Computed values

beta-SiC, boron–hydrogen complex (B_{C}–Hᵢ) / HSE (remark: shallow levels aren't counted) / highest stable charge 1 e / lowest stable charge 0 e
diamond cubic Si, sulfur–chlorine complex (S_{Si}–Clᵢ) / HSE (remark: shallow levels aren't counted) / highest stable charge 1 e / lowest stable charge 0 e
monoclinic HfO₂, scandium–lithium complex (Sc_{Hf}–Liᵢ) / HSE (remark: shallow levels aren't counted) / highest stable charge 1 e
m-ZrO₂, fluorine–fluorine complex (F_{O}–Fᵢ) / HSE (remark: F_O–F_i(+2) can rearrange into a lower defect; F_O–F_i can rearrange into a lower defect; shallow levels aren't counted) / highest stable charge 2 e